* fluorinated wurtzite ZnO(10-10) with 11.9 F/nm², reaction Zn* + 2 F* + DME(g) → Zn vacancy + ZnF2(DME)(g) (DME = 1,2-dimethoxyethane) at a top Zn atom (originally bonded to 4 F and 1 O), cell area 1.34 nm²: HSE06-D3(BJ)//r2SCAN+rVV10 (remark: not checked against measurements; the surface is metastable, as it has a lower form) overall reaction energy per atom removed 1.57 eV
* gaseous Ru(C6H6)(chd), name: (benzene)(1,3-cyclohexadiene)ruthenium: B2GP-PLYP-D3(BJ)//ωB97X-D3(BJ) (remark: not checked against measurements) first vertical ionization energy 7.13 eV, AIE 6.54 eV